First-principles data

Compound	Case	Functional	Remark	Lower limit of log10 of the uptake rate on TiN(100) over that on HfO2 (250 °C)	Lower limit of log10 of the uptake rate on TiN(100) over that on HfO2 (400 °C)	Lower limit of log10 of the uptake rate on TiN(100) over that on HfO2 (550 °C)	Upper limit of log10 of the uptake rate on TiN(100) over that on HfO2 (250 °C)	Upper limit of log10 of the uptake rate on TiN(100) over that on HfO2 (400 °C)	Upper limit of log10 of the uptake rate on TiN(100) over that on HfO2 (550 °C)
bare TiN(100) surface versus an amorphous HfO2 surface with 6.7 OH per nm²	initial uptake of MoO2Cl2 after the inhibitor butylphosphonic acid (100 Pa; a full layer wherever it stays), gas-phase precursor at a pressure of 10 Pa	transition-state theory on r²SCAN+rVV10 (no better than guessing on published processes)	this method missed its lab check on sticking probabilities; first steps on ideal surfaces, not a film's selectivity; one patch of a glass that a learned potential made; the limits are for a further step that takes 1 s or no time; this approach missed its lab check on selectivity; uptake on HfO2 is rough; uptake on TiN(100) is rough	-31.4	-27.6	-25.3	-19.2	-15.2	-12.7